optB88-vdW run on tetragonal MnPt4Ni5 (P4/m) finished: magnetization M = 0.7 Bohr magnetons per atom
PET-MAD-S 1.6 (machine-learned potential) run on ZrTi2W (P4/mmm) finished: elastic modulus C44 = 27.52 GPa, νH = 0.411, longitudinal wave velocity of the polycrystalline aggregate = 4.037 km/s, polycrystalline transverse sound velocity = 1.571 km/s, θD from elastic constants = 201.2 K
PBEsol run on SnPd2Te3Se3 (P3m1) (remark: doubtful: it relaxed to a cell whose proportions differ from the given one's by over 8%) finished: cell volume per atom = 23 Å^3/atom
RPA@r2SCAN run on orthorhombic Nb2PtNi3 (Pmm2) finished: ΔEf = -0.3 eV per atom
PBEsol run on NiRhF6 (P312) finished: D(E) averaged from about 0.2 eV below to about 0.2 eV above EF = 0.837 states/eV per atom, spin polarization near EF = -63.65 %, largest local magnetic moment (spin contribution) = 1.720 μB
HSE06+D3 run on triclinic C4H6N4O3Se2 (P-1), at a pressure of 1 GPa finished: lattice parameter a = 5.351 angstrom, unit-cell parameter b = 8.803 angstrom, c = 9.349 angstrom, mass density = 2.565 g/cm^3, nearest-neighbor distance averaged over all atoms = 1.257 angstrom, min. O–1NN distance = 1.236 angstrom
SevenNet-l3i5 (machine-learned potential) run on Co6NiGe2Si2 (P3m1) finished: cell volume per atom = 12 Å^3/atom
PET-MAD-S 1.6 (machine-learned potential) run on In2AlGa5P6Sb2 (Pm) finished: cell volume per atom = 24 Å^3/atom